Simulation summary

Within hybrid DFT (HSE06), trigonal Ca2 Cd1 Se3 (space group P3m1) is found to have a calculated energy band gap of 2.44 eV.

Within GW (G₀W₀@r2SCAN), GaAl2P3 (space group Cc) (start: r²SCAN) is found to have a calculated energy band gap of 2.60 eV.

Within HSEsol, Tl8ZnSn7P8S32 (space group P1) is found to have a calculated energy band gap of 2.32 eV.

cubic Cs2 Hg1 Te1 (space group Fm$\bar{3}$m) was studied in hybrid DFT (HSE06), where its calculated energy band gap equals 2.43 eV.

antiperovskite Ca$_{3}$SbN was studied in r2SCANh, where its calculated energy band gap equals 1.22 eV.

tetragonal Ag1 Cd2 In1 Se4 (space group I$\bar{4}$2m) was studied in hybrid DFT (HSE06), where its calculated energy band gap equals 1.17 eV.

triclinic Ca12 O32 Pd1 V7 (space group P1) was studied in hybrid DFT (HSE06), where its calculated energy band gap equals 1.81 eV.

Within DD-r2SCANH with spin-orbit coupling, tetragonal Cd4 Mg1 Se5 (space group I$\bar{4}$) is found to have a calculated energy band gap of 2.28 eV.

rhombohedral F6 Hg3 O2 V1 (space group R$\bar{3}$m) was studied in hybrid DFT (HSE06), where its calculated energy band gap equals 2.52 eV.

orthorhombic Ag2 Se1 Sn1 Te2 (space group Cmc2$_{1}$) was studied in hybrid DFT (HSE06), where its calculated energy band gap equals 0.53 eV.

Within hybrid DFT (HSE06), tetragonal K1 Li1 O1 (space group P4/nmm) is found to have a calculated energy band gap of 5.04 eV.

Hg2MoO3(SeO3) (space group Pbcm) was studied in G0W0 with spin-orbit coupling, where its calculated energy band gap equals 3.51 eV.